Computed values

NbCuSn in Pnma / HSEsol+SOC / theoretical bandgap energy 0.0 eV
Sr2Cu2SiGe3 in Pm / HSE12s / theoretical bandgap energy 0.0 eV
RbSr2BiO5(100) surface in Immm, #71, 8.5 Å film / HISS+SOC / theoretical bandgap energy 3.5 eV
Au5Cu, (010) thin film, about 8 Å thick ({11-20} on the underlying hexagonal axes) / optPBE-vdW / theoretical bandgap energy 0.0 eV